DFT results

crystal  space group  method  result
Sr2PdPt4Si3  P-4m2  r2SCAN  wavelength of the dip in reflectivity 480 nm; reflectance at the dip minimum 46 %
ordered Hg$_{0.5}$Zn$_{0.5}$S  Pna2$_1$, orthorhombic  r2SCAN shifted to the HSE06 gap  refractive index extrapolated to infinite wavelength 2.52; clamped-ion dielectric permittivity ε(∞) 6.35; n(589 nm) 2.77; birefringence in the long-wavelength limit 0.044; double refraction for 589 nm light 0.095; absorption threshold for vertical transitions at α = 1 μm⁻¹ 1.76 eV
C$_6$H$_3$N$_5$O$_6$  Pca2$_1$, orthorhombic  r2SCAN+rVV10  per-atom electron population of the occupied N(2p) states 2.3; mean energy of the filled nitrogen 2p states measured from the valence band edge -7.85 eV
RbHg2RuBr8  P-1  r2SCAN+rVV10  theoretical energy gap 0.6 eV